Relaxed structures from a DFT study of the reaction Ge-H* + Si2Cl6 → Ge-Si(SiCl3)Cl2* + HCl (ligand exchange on a hydrogen-ended surface; SiCl3 = trichlorosilyl) on Ge(100)-(2×1), with one H on each dimer atom

They can include metastable forms and reference structures, such as a clean host or a free molecule. Learned potentials proposed many of the starting structures, and made any amorphous part.

A slab (Cl6Ge56H24Si2), relaxed in r2SCAN+rVV10 with the first 32 atoms held:
88
Lattice="11.3135 0 0 0 11.3135 0 0 0 30" pbc="T T F"
H 3.677 0.849 6.007
H 9.331 0.846 6
H 4.808 1.98 6.007
H 10.467 1.982 6
H 0.846 3.674 6
H 6.505 3.677 6.007
H 1.982 4.811 6
H 7.637 4.808 6.007
H 3.674 6.503 6
H 9.334 6.505 6.007
H 4.811 7.639 6
H 10.465 7.637 6.007
H 0.849 9.334 6.007
H 6.503 9.331 6
H 1.98 10.465 6.007
H 7.639 10.467 6
Ge 2.828 0 6.937
Ge 8.485 0 6.937
Ge 0 2.828 6.937
Ge 5.657 2.828 6.937
Ge 2.828 5.657 6.937
Ge 8.485 5.657 6.937
Ge 0 8.485 6.937
Ge 5.657 8.485 6.937
Ge 1.414 1.414 8.352
Ge 7.071 1.414 8.352
Ge 4.243 4.243 8.352
Ge 9.899 4.243 8.352
Ge 1.414 7.071 8.352
Ge 7.071 7.071 8.352
Ge 4.243 9.899 8.352
Ge 9.899 9.899 8.352
Ge 11.292 0.022 9.758
Ge 8.508 2.806 9.755
Ge 2.807 2.851 9.759
Ge 0.019 5.637 9.758
Ge 5.635 5.679 9.758
Ge 2.851 8.463 9.755
Ge 8.464 8.507 9.76
Ge 5.681 11.289 9.756
Ge 4.247 1.411 11.079
Ge 7.072 4.24 11.081
Ge 9.898 7.073 11.088
Ge 1.417 9.898 11.081
Ge 9.897 1.415 11.252
Ge 1.411 4.245 11.251
Ge 4.242 7.074 11.252
Ge 7.071 9.899 11.257
Ge 5.66 2.822 12.44
Ge 8.482 5.653 12.446
Ge 0.003 8.489 12.446
Ge 2.835 11.31 12.44
Ge 8.483 0.004 12.715
Ge 11.31 2.83 12.709
Ge 2.826 5.66 12.709
Ge 5.652 8.487 12.715
Ge 1.499 1.333 13.984
Ge 6.987 1.496 14.011
Ge 4.323 4.157 13.984
Ge 9.814 4.323 14.006
Ge 7.139 6.982 14.001
Ge 1.334 7.156 14.005
Ge 9.99 9.831 14.001
Ge 4.161 9.983 14.011
Ge 3.353 2.304 15.248
Ge 9.024 7.947 15.215
Ge 5.117 0.54 15.267
Ge 7.949 3.363 15.268
Ge 6.173 5.116 15.258
Ge 10.786 6.185 15.262
Ge 2.294 9.021 15.268
Ge 0.541 10.797 15.257
H 5.477 0.179 16.717
H 2.971 2.687 16.689
H 8.325 2.994 16.714
H 5.756 5.467 16.692
H 11.148 5.824 16.713
H 8.633 8.337 16.65
H 2.663 8.646 16.714
H 0.19 11.214 16.692
Cl 5.835 8.44 17.673
Cl 8.529 11.134 17.673
Cl 8.114 6.157 18.593
Cl 10.812 8.858 18.597
Si 7.314 7.986 19.002
Si 8.982 9.656 19.004
Cl 6.483 7.899 20.859
Cl 9.061 10.491 20.859

A slab (Cl6Ge56H24Si2), relaxed in r2SCAN+rVV10 with the first 32 atoms held:
88
Lattice="11.3135 0 0 0 11.3135 0 0 0 30" pbc="T T F"
H 3.677 0.849 6.007
H 9.331 0.846 6
H 4.808 1.98 6.007
H 10.467 1.982 6
H 0.846 3.674 6
H 6.505 3.677 6.007
H 1.982 4.811 6
H 7.637 4.808 6.007
H 3.674 6.503 6
H 9.334 6.505 6.007
H 4.811 7.639 6
H 10.465 7.637 6.007
H 0.849 9.334 6.007
H 6.503 9.331 6
H 1.98 10.465 6.007
H 7.639 10.467 6
Ge 2.828 0 6.937
Ge 8.485 0 6.937
Ge 0 2.828 6.937
Ge 5.657 2.828 6.937
Ge 2.828 5.657 6.937
Ge 8.485 5.657 6.937
Ge 0 8.485 6.937
Ge 5.657 8.485 6.937
Ge 1.414 1.414 8.352
Ge 7.071 1.414 8.352
Ge 4.243 4.243 8.352
Ge 9.899 4.243 8.352
Ge 1.414 7.071 8.352
Ge 7.071 7.071 8.352
Ge 4.243 9.899 8.352
Ge 9.899 9.899 8.352
Ge 11.293 0.021 9.758
Ge 8.506 2.808 9.758
Ge 2.807 2.851 9.757
Ge 0.022 5.635 9.757
Ge 5.634 5.68 9.758
Ge 2.852 8.462 9.758
Ge 8.463 8.506 9.757
Ge 5.679 11.29 9.757
Ge 4.242 1.414 11.081
Ge 7.07 4.246 11.084
Ge 9.9 7.071 11.083
Ge 1.415 9.896 11.085
Ge 9.899 1.414 11.251
Ge 1.417 4.246 11.252
Ge 4.243 7.071 11.257
Ge 7.068 9.895 11.252
Ge 5.653 2.83 12.443
Ge 8.484 5.661 12.446
Ge 0.002 8.48 12.447
Ge 2.832 11.311 12.444
Ge 0.002 2.831 12.705
Ge 2.83 5.658 12.719
Ge 5.657 8.483 12.72
Ge 8.483 11.31 12.705
Ge 1.496 1.334 13.991
Ge 6.989 1.494 13.99
Ge 4.326 4.159 14.009
Ge 9.823 4.326 13.994
Ge 7.155 6.988 14.014
Ge 1.332 7.153 14.013
Ge 9.977 9.815 13.996
Ge 4.16 9.982 14.01
Ge 7.967 3.348 15.246
Ge 0.519 10.793 15.248
Ge 5.129 0.539 15.256
Ge 3.357 2.289 15.255
Ge 6.205 5.108 15.256
Ge 10.779 6.185 15.264
Ge 9.023 7.954 15.265
Ge 2.281 9.033 15.257
H 5.508 0.196 16.705
H 2.978 2.634 16.704
H 8.341 2.97 16.69
H 5.853 5.451 16.709
H 11.131 5.805 16.711
H 8.673 8.332 16.714
H 2.633 8.687 16.709
H 0.145 11.17 16.693
Cl 2.88 5.592 17.424
Cl 5.605 8.545 17.401
Si 3.205 6.552 19.189
Si 5.294 7.6 19.176
Cl 6.762 6.225 19.478
Cl 1.739 7.931 19.49
Cl 3.173 5.196 20.705
Cl 5.336 8.97 20.68

A slab (Cl6Ge56H24Si2), relaxed in r2SCAN+rVV10 with the first 32 atoms held:
88
Lattice="11.3135 0 0 0 11.3135 0 0 0 30" pbc="T T F"
H 3.677 0.849 6.007
H 9.331 0.846 6
H 4.808 1.98 6.007
H 10.467 1.982 6
H 0.846 3.674 6
H 6.505 3.677 6.007
H 1.982 4.811 6
H 7.637 4.808 6.007
H 3.674 6.503 6
H 9.334 6.505 6.007
H 4.811 7.639 6
H 10.465 7.637 6.007
H 0.849 9.334 6.007
H 6.503 9.331 6
H 1.98 10.465 6.007
H 7.639 10.467 6
Ge 2.828 0 6.937
Ge 8.485 0 6.937
Ge 0 2.828 6.937
Ge 5.657 2.828 6.937
Ge 2.828 5.657 6.937
Ge 8.485 5.657 6.937
Ge 0 8.485 6.937
Ge 5.657 8.485 6.937
Ge 1.414 1.414 8.352
Ge 7.071 1.414 8.352
Ge 4.243 4.243 8.352
Ge 9.899 4.243 8.352
Ge 1.414 7.071 8.352
Ge 7.071 7.071 8.352
Ge 4.243 9.899 8.352
Ge 9.899 9.899 8.352
Ge 11.291 0.022 9.757
Ge 8.507 2.806 9.756
Ge 2.806 2.851 9.759
Ge 0.022 5.635 9.758
Ge 5.633 5.679 9.757
Ge 2.85 8.463 9.757
Ge 8.462 8.508 9.758
Ge 5.678 11.292 9.758
Ge 4.243 1.415 11.084
Ge 7.069 4.24 11.08
Ge 9.899 7.072 11.082
Ge 1.415 9.9 11.081
Ge 9.899 1.415 11.253
Ge 1.414 4.244 11.255
Ge 4.24 7.071 11.253
Ge 7.069 9.901 11.254
Ge 2.827 0.001 12.444
Ge 5.656 2.829 12.447
Ge 8.481 5.655 12.438
Ge 0.001 8.487 12.442
Ge 8.484 0.003 12.713
Ge 11.312 2.829 12.713
Ge 2.827 5.658 12.716
Ge 5.653 8.486 12.712
Ge 1.495 1.332 14.001
Ge 6.987 1.499 14.006
Ge 4.325 4.161 14.005
Ge 9.812 4.327 13.998
Ge 7.15 6.986 13.993
Ge 1.327 7.156 14.004
Ge 9.983 9.819 13.996
Ge 4.156 9.982 14.004
Ge 9.011 7.956 15.245
Ge 5.123 0.531 15.263
Ge 3.358 2.297 15.262
Ge 7.953 3.364 15.265
Ge 6.187 5.13 15.263
Ge 10.777 6.186 15.259
Ge 2.292 9.019 15.265
Ge 0.527 10.785 15.262
H 5.5 0.153 16.706
H 2.979 2.674 16.705
H 8.333 2.99 16.709
H 5.809 5.512 16.705
H 11.166 5.784 16.689
H 8.597 8.364 16.666
H 2.674 8.644 16.708
H 0.148 11.172 16.702
Cl 11.193 8.342 18.561
Cl 8.759 6.052 18.8
Cl 8.142 9.239 19.549
Si 9.536 7.759 19.595
Cl 0.215 5.845 21.83
Si 10.154 7.344 21.799
Cl 10.961 9.032 22.596
Cl 8.515 6.796 22.87

A slab (Cl6Ge56H24Si2), relaxed in r2SCAN+rVV10 with the first 32 atoms held:
88
Lattice="11.3135 0 0 0 11.3135 0 0 0 30" pbc="T T F"
H 3.677 0.848 6.007
H 9.331 0.846 6
H 4.808 1.98 6.007
H 10.467 1.982 6
H 0.846 3.674 6
H 6.505 3.677 6.007
H 1.982 4.811 6
H 7.637 4.808 6.007
H 3.674 6.503 6
H 9.334 6.505 6.007
H 4.811 7.639 6
H 10.465 7.637 6.007
H 0.848 9.334 6.007
H 6.503 9.331 6
H 1.98 10.465 6.007
H 7.639 10.467 6
Ge 2.828 0 6.937
Ge 8.485 0 6.937
Ge 0 2.828 6.937
Ge 5.657 2.828 6.937
Ge 2.828 5.657 6.937
Ge 8.485 5.657 6.937
Ge 0 8.485 6.937
Ge 5.657 8.485 6.937
Ge 1.414 1.414 8.352
Ge 7.071 1.414 8.352
Ge 4.243 4.243 8.352
Ge 9.899 4.243 8.352
Ge 1.414 7.071 8.352
Ge 7.071 7.071 8.352
Ge 4.243 9.899 8.352
Ge 9.899 9.899 8.352
Ge 11.29 0.022 9.757
Ge 2.807 2.849 9.759
Ge 8.507 2.805 9.755
Ge 0.021 5.635 9.759
Ge 5.635 5.68 9.757
Ge 2.852 8.464 9.755
Ge 8.462 8.508 9.761
Ge 5.679 11.291 9.759
Ge 4.244 1.413 11.087
Ge 7.069 4.239 11.079
Ge 9.899 7.072 11.087
Ge 1.418 9.901 11.079
Ge 9.893 1.41 11.251
Ge 1.414 4.243 11.253
Ge 4.246 7.078 11.251
Ge 7.07 9.9 11.259
Ge 5.66 2.827 12.447
Ge 8.481 5.651 12.441
Ge 0.006 8.489 12.441
Ge 2.83 11.31 12.447
Ge 8.48 0.002 12.723
Ge 11.308 2.822 12.703
Ge 2.834 5.663 12.703
Ge 5.654 8.491 12.723
Ge 1.487 1.33 13.991
Ge 6.983 1.498 14.02
Ge 4.326 4.169 13.991
Ge 9.815 4.315 13.993
Ge 7.146 6.98 14.002
Ge 1.343 7.156 13.993
Ge 9.991 9.825 14.002
Ge 4.158 9.988 14.02
Ge 3.337 2.32 15.241
Ge 10.808 6.163 15.242
Ge 9.049 7.922 15.206
Ge 5.096 0.562 15.266
Ge 7.955 3.364 15.27
Ge 6.183 5.122 15.269
Ge 2.293 9.016 15.271
Ge 0.535 10.787 15.27
H 5.421 0.237 16.729
H 2.958 2.698 16.684
H 8.341 2.996 16.714
H 5.791 5.492 16.708
H 11.179 5.793 16.685
H 8.689 8.284 16.657
H 2.661 8.631 16.715
H 0.164 11.178 16.709
Cl 5.929 8.658 17.488
Cl 8.311 11.039 17.497
Cl 8.512 6.084 18.644
Si 7.416 9.549 18.567
Cl 10.88 8.452 18.656
Si 9.004 7.956 19.285
Cl 6.555 10.403 20.204
Cl 9.014 7.936 21.321

A slab (Cl5Ge56H23Si2), relaxed in r2SCAN+rVV10 with the first 32 atoms held:
86
Lattice="11.3135 0 0 0 11.3135 0 0 0 30" pbc="T T F"
H 3.677 0.849 6.007
H 9.331 0.846 6
H 4.808 1.98 6.007
H 10.467 1.982 6
H 0.846 3.674 6
H 6.505 3.677 6.007
H 1.982 4.811 6
H 7.637 4.808 6.007
H 3.674 6.503 6
H 9.334 6.505 6.007
H 4.811 7.639 6
H 10.465 7.637 6.007
H 0.849 9.334 6.007
H 6.503 9.331 6
H 1.98 10.465 6.007
H 7.639 10.467 6
Ge 2.828 0 6.937
Ge 8.485 0 6.937
Ge 0 2.828 6.937
Ge 5.657 2.828 6.937
Ge 2.828 5.657 6.937
Ge 8.485 5.657 6.937
Ge 0 8.485 6.937
Ge 5.657 8.485 6.937
Ge 1.414 1.414 8.352
Ge 7.071 1.414 8.352
Ge 4.243 4.243 8.352
Ge 9.899 4.243 8.352
Ge 1.414 7.071 8.352
Ge 7.071 7.071 8.352
Ge 4.243 9.899 8.352
Ge 9.899 9.899 8.352
Ge 11.292 0.021 9.759
Ge 2.807 2.85 9.758
Ge 8.509 2.801 9.754
Ge 0.021 5.638 9.757
Ge 5.635 5.68 9.758
Ge 2.847 8.465 9.758
Ge 8.463 8.508 9.76
Ge 5.682 11.29 9.755
Ge 4.247 1.41 11.078
Ge 7.07 4.234 11.074
Ge 9.901 7.075 11.088
Ge 1.412 9.9 11.09
Ge 9.897 1.41 11.255
Ge 1.412 4.246 11.251
Ge 4.243 7.077 11.252
Ge 7.072 9.901 11.257
Ge 5.658 2.824 12.44
Ge 8.491 5.64 12.431
Ge 2.841 11.308 12.443
Ge 11.307 8.492 12.461
Ge 8.476 0.006 12.726
Ge -0.001 2.827 12.706
Ge 2.827 5.663 12.705
Ge 5.654 8.493 12.717
Ge 1.503 1.334 13.979
Ge 6.984 1.504 14.015
Ge 4.322 4.164 13.983
Ge 9.815 4.317 14.002
Ge 7.148 6.969 13.97
Ge 1.342 7.163 14.005
Ge 9.983 9.84 14.03
Ge 4.169 9.99 14.023
Ge 3.349 2.313 15.246
Ge 9.022 7.926 15.237
Ge 5.116 0.556 15.275
Ge 7.946 3.371 15.268
Ge 6.175 5.124 15.251
Ge 10.803 6.172 15.255
Ge 2.303 9.022 15.274
Ge 0.554 10.801 15.265
H 5.48 0.22 16.727
H 2.958 2.699 16.682
H 8.324 3.012 16.714
H 5.769 5.497 16.682
H 11.165 5.813 16.704
H 2.672 8.642 16.718
H 0.211 11.229 16.695
Cl 6.127 8.636 17.304
Si 8.132 8.15 17.427
Cl 8.8 0.277 17.962
Cl 8.31 6.343 18.403
Si 9.077 9.754 18.823
Cl 11.076 9.365 18.992
Cl 8.246 9.766 20.68

A slab (Cl5Ge56H23Si2), relaxed in r2SCAN+rVV10 with the first 32 atoms held:
86
Lattice="11.3135 0 0 0 11.3135 0 0 0 30" pbc="T T F"
H 3.677 0.849 6.007
H 9.331 0.846 6
H 4.808 1.98 6.007
H 10.467 1.982 6
H 0.846 3.674 6
H 6.505 3.677 6.007
H 1.982 4.811 6
H 7.637 4.808 6.007
H 3.674 6.503 6
H 9.334 6.505 6.007
H 4.811 7.639 6
H 10.465 7.637 6.007
H 0.849 9.334 6.007
H 6.503 9.331 6
H 1.98 10.465 6.007
H 7.639 10.467 6
Ge 2.828 0 6.937
Ge 8.485 0 6.937
Ge 0 2.828 6.937
Ge 5.657 2.828 6.937
Ge 2.828 5.657 6.937
Ge 8.485 5.657 6.937
Ge 0 8.485 6.937
Ge 5.657 8.485 6.937
Ge 1.414 1.414 8.352
Ge 7.071 1.414 8.352
Ge 4.243 4.243 8.352
Ge 9.899 4.243 8.352
Ge 1.414 7.071 8.352
Ge 7.071 7.071 8.352
Ge 4.243 9.899 8.352
Ge 9.899 9.899 8.352
Ge 11.29 0.02 9.754
Ge 2.807 2.849 9.758
Ge 8.507 2.804 9.757
Ge 0.019 5.638 9.76
Ge 5.636 5.681 9.754
Ge 2.853 8.464 9.757
Ge 8.463 8.508 9.762
Ge 5.68 11.29 9.76
Ge 4.244 1.412 11.085
Ge 7.069 4.243 11.078
Ge 9.897 7.074 11.093
Ge 1.415 9.902 11.078
Ge 9.89 1.399 11.25
Ge 1.413 4.244 11.249
Ge 4.258 7.08 11.25
Ge 7.072 9.898 11.264
Ge 5.662 2.828 12.441
Ge 8.477 5.654 12.448
Ge 0.004 8.493 12.448
Ge 2.829 11.308 12.442
Ge 11.305 2.815 12.69
Ge 2.843 5.666 12.691
Ge 5.66 8.494 12.736
Ge 8.477 11.31 12.736
Ge 1.484 1.331 13.981
Ge 6.979 1.503 14.02
Ge 4.327 4.173 13.98
Ge 9.807 4.296 13.979
Ge 7.147 6.973 14.029
Ge 1.362 7.164 13.98
Ge 9.998 9.824 14.029
Ge 4.155 9.992 14.021
Ge 3.327 2.331 15.227
Ge 10.84 6.131 15.198
Ge 9.068 7.903 15.247
Ge 5.083 0.575 15.254
Ge 7.952 3.362 15.277
Ge 6.172 5.113 15.281
Ge 2.296 9.02 15.279
Ge 0.544 10.799 15.282
H 11.214 5.756 16.64
H 5.396 0.262 16.716
H 2.949 2.709 16.668
H 8.349 2.991 16.714
H 5.758 5.485 16.712
H 2.667 8.623 16.717
H 0.171 11.214 16.711
Si 8.964 8.01 17.613
Cl 7.986 0.061 17.904
Cl 5.601 9 17.925
Cl 8.452 6.147 18.335
Cl 10.83 8.518 18.33
Si 7.476 9.507 18.573
Cl 7.492 9.511 20.606

A slab (Cl5Ge56H23Si2), relaxed in r2SCAN+rVV10 with the first 32 atoms held:
86
Lattice="11.3135 0 0 0 11.3135 0 0 0 30" pbc="T T F"
H 3.677 0.848 6.007
H 9.331 0.846 6
H 4.808 1.98 6.007
H 10.467 1.982 6
H 0.846 3.674 6
H 6.505 3.677 6.007
H 1.982 4.811 6
H 7.637 4.808 6.007
H 3.674 6.503 6
H 9.334 6.505 6.007
H 4.811 7.639 6
H 10.465 7.637 6.007
H 0.848 9.334 6.007
H 6.503 9.331 6
H 1.98 10.465 6.007
H 7.639 10.467 6
Ge 2.828 0 6.937
Ge 8.485 0 6.937
Ge 0 2.828 6.937
Ge 5.657 2.828 6.937
Ge 2.828 5.657 6.937
Ge 8.485 5.657 6.937
Ge 0 8.485 6.937
Ge 5.657 8.485 6.937
Ge 1.414 1.414 8.352
Ge 7.071 1.414 8.352
Ge 4.243 4.243 8.352
Ge 9.899 4.243 8.352
Ge 1.414 7.071 8.352
Ge 7.071 7.071 8.352
Ge 4.243 9.899 8.352
Ge 9.899 9.899 8.352
Ge 11.29 0.024 9.76
Ge 2.807 2.85 9.76
Ge 8.507 2.806 9.755
Ge 0.023 5.634 9.758
Ge 5.633 5.68 9.76
Ge 2.851 8.463 9.755
Ge 8.463 8.507 9.759
Ge 5.679 11.291 9.758
Ge 4.244 1.412 11.085
Ge 7.068 4.236 11.08
Ge 9.9 7.07 11.083
Ge 1.42 9.902 11.08
Ge 9.897 1.419 11.255
Ge 1.414 4.243 11.255
Ge 4.237 7.074 11.255
Ge 7.071 9.9 11.255
Ge 5.659 2.824 12.448
Ge 8.486 5.648 12.437
Ge 0.009 8.484 12.437
Ge 2.833 11.311 12.448
Ge 8.479 0.008 12.714
Ge -0.001 2.831 12.717
Ge 2.826 5.658 12.717
Ge 5.649 8.492 12.714
Ge 1.496 1.33 13.998
Ge 6.985 1.494 14.017
Ge 4.326 4.161 13.999
Ge 9.81 4.327 14.008
Ge 7.137 6.972 13.98
Ge 1.331 7.161 14.008
Ge 9.998 9.834 13.98
Ge 4.163 9.985 14.017
Ge 9.002 7.969 15.216
Ge 5.115 0.542 15.276
Ge 3.352 2.304 15.256
Ge 7.953 3.357 15.271
Ge 6.187 5.117 15.268
Ge 10.778 6.193 15.269
Ge 2.3 9.017 15.272
Ge 0.541 10.783 15.268
H 5.468 0.189 16.725
H 2.969 2.687 16.695
H 8.336 2.984 16.713
H 5.805 5.482 16.709
H 11.148 5.824 16.713
H 2.674 8.636 16.714
H 0.175 11.166 16.709
Si 8.177 8.794 17.29
Cl 6.144 8.477 17.441
Cl 8.493 10.828 17.439
Cl 8.847 5.769 18.974
Cl 11.204 8.128 18.969
Si 9.194 7.78 19.121
Cl 8.533 8.444 20.926

A slab (Cl5Ge56H23Si2), relaxed in r2SCAN+rVV10 with the first 32 atoms held:
86
Lattice="11.3135 0 0 0 11.3135 0 0 0 30" pbc="T T F"
H 3.677 0.848 6.007
H 9.331 0.846 6
H 4.808 1.98 6.007
H 10.467 1.982 6
H 0.846 3.674 6
H 6.505 3.677 6.007
H 1.982 4.811 6
H 7.637 4.808 6.007
H 3.674 6.503 6
H 9.334 6.505 6.007
H 4.811 7.639 6
H 10.465 7.637 6.007
H 0.848 9.334 6.007
H 6.503 9.331 6
H 1.98 10.465 6.007
H 7.639 10.467 6
Ge 2.828 0 6.937
Ge 8.485 0 6.937
Ge 0 2.828 6.937
Ge 5.657 2.828 6.937
Ge 2.828 5.657 6.937
Ge 8.485 5.657 6.937
Ge 0 8.485 6.937
Ge 5.657 8.485 6.937
Ge 1.414 1.414 8.352
Ge 7.071 1.414 8.352
Ge 4.243 4.243 8.352
Ge 9.899 4.243 8.352
Ge 1.414 7.071 8.352
Ge 7.071 7.071 8.352
Ge 4.243 9.899 8.352
Ge 9.899 9.899 8.352
Ge 11.289 0.02 9.754
Ge 2.808 2.85 9.758
Ge 8.507 2.804 9.758
Ge 0.019 5.638 9.76
Ge 5.636 5.68 9.754
Ge 2.853 8.463 9.757
Ge 8.463 8.508 9.762
Ge 5.68 11.29 9.761
Ge 4.244 1.413 11.085
Ge 7.068 4.243 11.078
Ge 9.896 7.075 11.093
Ge 1.414 9.901 11.078
Ge 1.413 4.244 11.25
Ge 9.891 1.399 11.25
Ge 4.256 7.078 11.25
Ge 7.072 9.899 11.263
Ge 5.662 2.828 12.443
Ge 8.476 5.656 12.447
Ge 0.003 8.493 12.449
Ge 2.828 11.31 12.44
Ge 11.306 2.815 12.69
Ge 2.842 5.664 12.694
Ge 5.659 8.493 12.732
Ge 8.478 11.31 12.735
Ge 1.485 1.33 13.983
Ge 6.979 1.502 14.02
Ge 4.327 4.171 13.985
Ge 9.806 4.297 13.976
Ge 7.144 6.974 14.028
Ge 1.359 7.162 13.982
Ge 9.998 9.824 14.03
Ge 4.154 9.991 14.014
Ge 3.331 2.324 15.231
Ge 10.835 6.13 15.198
Ge 9.064 7.905 15.249
Ge 5.087 0.567 15.254
Ge 7.953 3.363 15.276
Ge 6.174 5.114 15.283
Ge 2.297 9.019 15.276
Ge 0.545 10.798 15.283
H 11.207 5.749 16.639
H 5.406 0.24 16.713
H 2.954 2.7 16.674
H 8.355 2.999 16.713
H 5.764 5.49 16.714
H 2.671 8.625 16.713
H 0.173 11.211 16.714
Si 8.987 8.028 17.617
Cl 8.085 0.103 17.83
Cl 5.66 9.122 18.203
Cl 10.884 8.493 18.287
Cl 8.449 6.184 18.364
Si 7.604 9.592 18.63
Cl 7.833 9.68 20.648
